Simulation summary

formula & system & method & remark & result \\
\hline
Pca2₁ Hf$_{0.5}$Zr$_{0.5}$O$_{2}$ with Sc on 12.5% and W on 6.25% of the cation sites & stress-free, one Hf$_{13}$Zr$_{13}$Sc$_{4}$W$_{2}$O$_{64}$ SQS, monodomain, 1 = long axis, 3 = polarization direction with fluorite as the nonpolar reference & DFT (PBEsol) & not checked against measurements & piezoelectric constant d33 -2.5 pm/V; piezoelectric constant d31 -5.2 pm/V; piezoelectric constant d32 -2.5 pm/V; piezoelectric constant d15 -5.2 pm/V; piezoelectric constant d24 8.1 pm/V; piezoelectric constant d33,f of a clamped film (along c) -4.63 pm/V \\
polar orthorhombic (space group No. 29) ZrO$_{2}$ with Mg on 3.12% of cation sites, compensating V_O on 1.56% and uncompensated V_O on 1.56% of O sites & stress-free, one Zr$_{31}$MgO$_{62}$ SQS, monodomain, 1 = long axis, 3 = polarization direction with fluorite as the nonpolar reference & hybrid DFT (HSE06) & not checked against measurements & piezoelectric constant d33 -1.9 pm/V; piezoelectric constant d31 -3.6 pm/V; piezoelectric constant d32 -2.4 pm/V; piezoelectric constant d15 -3.7 pm/V; piezoelectric constant d24 8.2 pm/V; piezoelectric constant d33,f of a clamped film (along c) -3.56 pm/V \\
wurtzite Zn$_{0.67}$Mg$_{0.33}$O with titanium substituted on 4.17% of cation sites and a compensating cation-vacancy concentration of 4.17% of cation sites & unstressed single-domain crystal, disorder represented by a single Zn$_{28}$Mg$_{16}$Ti$_{2}$O$_{48}$ quasirandom cell & DFT-LDA & the same calculation in r2SCAN+rVV10 missed its lab check & piezoelectric constant d33 38.1 pm/V; piezoelectric constant d31 -13.7 pm/V; piezoelectric constant d15 -10.1 pm/V; piezoelectric constant d33,f of a clamped film (along c) 16.18 pm/V \\
Pca2₁ HfO$_{2}$ with La on 9.38% and V on 9.38% of the cation sites & stress-free, one Hf$_{26}$La$_{3}$V$_{3}$O$_{64}$ SQS, monodomain, 1 = long axis, 3 = polarization direction with fluorite as the nonpolar reference & DFT-LDA & not checked against measurements & piezoelectric constant d33 -5.4 pm/V; piezoelectric constant d31 -65.3 pm/V; piezoelectric constant d32 -2.9 pm/V; piezoelectric constant d15 -3.1 pm/V; piezoelectric constant d24 4.6 pm/V; piezoelectric constant d33,f of a clamped film (along c) -9.02 pm/V \\
polar Pca2₁ phase of ZrO$_{2}$ with 6.25 cat.% Sc and Cl on 3.12% of anion sites & stress-free, one Zr$_{30}$Sc$_{2}$O$_{62}$Cl$_{2}$ SQS, monodomain, 1 = long axis, 3 = polarization direction with fluorite as the nonpolar reference & DFT-LDA & not checked against measurements & piezoelectric constant d33 -4.1 pm/V; piezoelectric constant d31 -1.0 pm/V; piezoelectric constant d32 -3.0 pm/V; piezoelectric constant d15 -2.5 pm/V; piezoelectric constant d24 8.4 pm/V; piezoelectric constant d33,f of a clamped film (along c) -5.51 pm/V \\
wurtzite ZnO with Li on 8.33% of the cation sites and Y on 8.33% of the cation sites & stress-free, one quasi-random Zn40Li4Y4O48 cell, single domain & DFT (r2SCAN) & the same calculation in r2SCAN+rVV10 missed its lab check & piezoelectric constant d33 23.0 pm/V; piezoelectric constant d31 -10.5 pm/V; piezoelectric constant d15 -14.6 pm/V; piezoelectric constant d33,f of a clamped film (along c) 10.15 pm/V \\
Pca2₁ Hf$_{0.5}$Zr$_{0.5}$O$_{2}$ with Al on 6.25% and P on 6.25% of the cation sites & stress-free, one Hf$_{14}$Zr$_{14}$Al$_{2}$P$_{2}$O$_{64}$ SQS, monodomain, 1 = long axis, 3 = polarization direction with fluorite as the nonpolar reference & DFT (PBEsol) & not checked against measurements; uncertain, as one strain is very soft; functionals disagree widely & piezoelectric constant d33 0.5 pm/V \\